DFT results

A (110) slab of tetragonal V-Mo-Fe compound V5MoFe4 (No. 123) (6.2 Å film) was studied in vdW-DF2 (remark: doubtful), where its net magnetic moment μ equals 0.16 μB/atom.